DFT results

| crystal | symmetry | case | theory | remark | result |
|---|---|---|---|---|---|
| 4H-SiC(0001), with one OH on each top Si atom | - | ordered monolayer of the aminosilane C15H33NSi (O-H* + R-SiMe2(NMe2) → O-SiMe2R* + HNMe2, R = undec-10-enyl), 2.44 molecules per nm², 1 per cell | rev-vdW-DF2 | this kind of calculation missed its lab check; on the hexagonally stacked one of this polytype's two terraces; such changes were mostly too negative; the uncoated slab has two close forms, which differ in work function | change in work function on coating (the step in the vacuum level, with no band bending) -0.01 eV |
| zircon-type HfSiO4 | - | In_i migration, path: the lowest for long-range travel along one line, charge +1 | r2SCAN | a rival form or path lies close; not checked against measurements | migration volume (positive if pressure raises the barrier) 0.0 Å³; slope of the migration barrier with tensile biaxial strain in the (001) plane 5 meV/%; slope of the migration barrier with tensile strain under uniaxial stress along [100] 2 meV/% |
| baddeleyite-type HfO2 | - | W_Hf–Sr_Hf center, charge -2, spin 1, about C1 symmetry, nucleus: O with 2 Hf at 2.04 to 2.09 Å and 1 W at 2.08 Å, 2.08 Å from the atom with the most spin | r²SCAN on HSE06 geometries | in a test radical the isotropic part was over 25% off the all-electron value | isotropic ¹⁷O hyperfine coupling a -1.76 MHz; axial ¹⁷O hyperfine coupling b (A∥ = a + 2b) -2.34 MHz |
| SiH2Cl adsorbed on Ni-terminated δ-Ni2Si(100) (axes b < a < c) precovered with 22.9 Ni per nm² | - | surface cell area 1.05 nm² | RPBE//rev-vdW-DF2 | the same calculation in rev-vdW-DF2 missed its lab check on clean surfaces | formation energy (against SiH4(g), HCl(g) and H2(g)) -2.38 eV; change in adsorption energy from the clean surface (positive if weaker) -0.44 eV |
| Mo2C | Pbcn, orthorhombic | vacancy-mediated Pt diffusion, on the Mo site, paired with a V_Mo, axes a < c < b | r2SCAN | not checked against measurements; activation energies built on it missed their lab check | migration barrier (along [001]) 2.77 eV; upper bound on the migration barrier (within the (010) plane) 2.79 eV; upper bound on the migration barrier (in all three dimensions) 2.96 eV; top of the highest hop in which the guest moves (above the lowest guest-vacancy pair) 2.16 eV |
| the aqueous cleavage of the Si-O bond of Si(OH)3-OHf(OH)3 (a cluster model of a silicate of Hf) by HF2⁻ | - | 3 further explicit waters, etchant at 1 mol/L, associative path | LC-ωPBE-D3(BJ)/SMD//B3LYP-D4 | this method missed its lab check; the change with temperature is unreliable; the metal has fewer neighbors than in many solids, so may react far more easily than its film; the metal may hold too few waters; forms with a further bridge, which can be much lower, were left out | log10 of the Eyring rate per bond in s⁻¹ (80 °C, 1 mol/L of etchant) 3.5 |
| ZnTe (space group F-43m) doped with 5.6×10²⁰ cm⁻³ Br occupying 3.12% of the Te sublattice | - | periodic impurity array (q = 0), undoped r2SCAN+rVV10 latt. params., w/o SOC | LAK on r²SCAN geometries | the same calculation in HSE06 missed its lab check | calculated change in the band gap on doping (between the host-like band edges) -0.178 eV |
| CHC adsorbed on Ru/Si-terminated CsCl-type RuSi(110) precovered with 14.4 Si per nm² | - | 0.97 nm² cell | rev-vdW-DF2 | an adsorbed state may be short-lived | net Bader charge on the adsorbate -3.11 e; work function change on adsorption -0.18 eV; highest harmonic wavenumber of the adsorbate 2951 cm-1 |
| reaction Al(CH3CH(CH2)CH3)3* → Al(CH3CH(CH2)CH3)2* + CH3CH(CH2)CH3* on Al/Sc-terminated Al3Sc(111) precovered with 2.5 (Cp) per nm² | - | surface cell area 2.03 nm² | r²SCAN+rVV10//rev-vdW-DF2 | the same calculation in rev-vdW-DF2 missed its lab check on clean surfaces' barriers; the surface itself rearranges; it binds differently on the clean surface | energy of the transition state less that on the clean surface, both relative to the gas 1.11 eV |
| amorphous organosilicate dielectric (SiCOH) containing one -CH3 group per silicon atom (simulated as Si22C22O33H66) | - | reaction Si-CH3 + HBr → Si-Br + CH4 of one molecule with one Si-CH3 bond, one bond selected for low ETS, r = 1.84 Å, θ(Si–C–X) = 111°/111°/112°, nearest neighbors of attacked Si: 3 O and 1 C, of leaving C: 3 H and 1 Si | PBE0-D3(BJ) on r²SCAN+rVV10 geometries | the glass is a bond-switching model | calculated gap of the cell at Γ (before the molecule comes) 7.60 eV; calculated gap of the cell at Γ (with the molecule beside it, before it reacts) 7.72 eV; calculated gap of the cell at Γ (at the transition state) 5.79 eV; calculated gap of the cell at Γ (in the product) 7.64 eV |
| initially clean Cu(110) with 11.2 N atoms added per nm² | - | recoil ejection of N from the surface, 0.72 nm² slab at 0 K, outermost N with 4 bonds to substrate Cu, launched at 6.331 eV along the outward normal, single run | r²SCAN molecular dynamics | - | magnetic moment within the N's atomic spheres (at 82.36 fs) 1.91 μB |
| InGaZnO4 | P2/m, monoclinic | Mg_Zn–Li_Zn center, Ga and Zn ordered in rows, charge 0, spin 1/2, about C1 symmetry, nucleus: Mg with 5 O at 1.97 to 2.17 Å, part of the defect, 4.1 Å from the atom with the most spin | DD-PBE0 on HSE06 geometries | - | quadrupole coupling eQVzz/h of ²⁵Mg -2.62 MHz; net spin on the atom (in its Voronoi cell) 0.000 electrons |